DFT results

Formula & System & Functional & Remark & Result \\
\hline
a free-standing (001) film of 6 cation layers cut from tetragonal (P42/nmc) HfO2 & indexed on a 3.6 × 3.6 × 5.2 Å cell, with 2 × (O replaced by 2 F) on each face per 25 Å² cell & r2SCAN+rVV10 & the same calculation in HSE06 missed its lab check; it may have no barrier to the lower form; only metastable; the k-mesh can miss a band edge & ionisation energy (from the bulk band edge, mean of both faces) 8.71 eV \\
Pca2_1 Hf$_{0.5}$Zr$_{0.5}$O$_{2}$ (001) slab in vacuum (8 cation layers) & polar axis c, Hf and Zr in alternate planes, in-plane lattice relaxed, with areas as cut, bare, faces named by its polarization as cut & r2SCAN+rVV10 & not checked against measurements; the film left that phase as it relaxed, and what it became depends on the search; the k-mesh can miss a band edge & ionisation energy (polarization's positive face) 8.27 eV; ionisation energy (polarization's negative face) 8.26 eV; electron affinity (polarization's positive face) 3.51 eV; electron affinity (polarization's negative face) 3.50 eV; calculated band gap (counting any surface states) 4.76 eV \\
free-standing SnO$_{2}$ in the rutile structure (P42/mnm, (110) slab, thickness = 4 cation layers) & 2×1 cell, with 2 × (O replaced by 2 F) on each face per 43 Å² cell & one-shot HSE06 on r2SCAN+rVV10 orbitals and geometries & this method missed its lab check; the k-mesh can miss a band edge & ionisation energy (from the bulk band edge, mean of both faces) 10.75 eV \\
free-standing (-111) slab of monoclinic (P21/c) ZrO$_{2}$ with 5 cation layers & with 1 × (O replaced by 2 Cl) on each face per 44 Å² cell & one-shot HSE06 on r2SCAN+rVV10 orbitals and geometries & this method missed its lab check; the k-mesh can miss a band edge & ionisation energy (from the bulk band edge, mean of both faces) 8.80 eV \\
unsupported 4-cation-layer slab model of the (0001) surface of α-Al$_{2}$O$_{3}$ (corundum, R-3c) & indexed on a 4.8 × 4.8 × 13.0 Å cell, bare & HSE06 on r2SCAN+rVV10 geometries & this method missed its lab check; the k-mesh can miss a band edge & ionisation energy (from the bulk band edge, mean of both faces) 7.34 eV \\